DFT results

Ge(111), with one H on each top Ge atom, after replacing 2.4 H per nm² by F, removal of one surface atom as GeF(g), 1.25 nm² cell by RPBE//r2SCAN+rVV10 (remark: not checked against measurements; an upper bound) => energy cost of removal at the easiest site found, with any ligands abstracted from the surface 3.45 eV
Si(110) terminated with 1 ML H (one per top Si atom) and loaded with 3.2 HCl/nm², removal of one surface atom as SiCl4(g), surface unit cell of 1.25 nm² by RPBE//r2SCAN+rVV10 (remark: not checked against measurements; a rebuilt layer, which a real surface needn't reach; an upper bound) => energy cost of removal at the easiest site found, with any ligands abstracted from the surface -0.11 eV
F-modified GaN(0001) surface (3 F per 4 top Ga) after exchanging 1.0 N per nm² for 3 F each, removal of one surface atom as GaF3(g), surface unit cell of 1.05 nm² by rev-vdW-DF2//r2SCAN+rVV10 (remark: not checked against measurements; a rebuilt layer, which a real surface needn't reach; an upper bound; the polar slab has an unscreened field) => energy cost of removal at the easiest site found, with any ligands abstracted from the surface 4.52 eV
H-covered 4H-SiC(11-20) (bare starting surface, 14.9 H nm⁻²), removal of one surface atom as CH4(g), surface unit cell of 1.07 nm² by RPBE//r2SCAN+rVV10 (remark: not checked against measurements; an upper bound) => energy cost of removal at the easiest site found, with any ligands abstracted from the surface 3.68 eV
diamond(111), with one H on each top C atom, after replacing 13.7 H per nm² by F, removal of one surface atom as CF4(g), surface unit cell of 0.88 nm² by RPBE//r2SCAN+rVV10 (remark: not checked against measurements; an upper bound) => energy cost of removal at the easiest site found, with any ligands abstracted from the surface 5.62 eV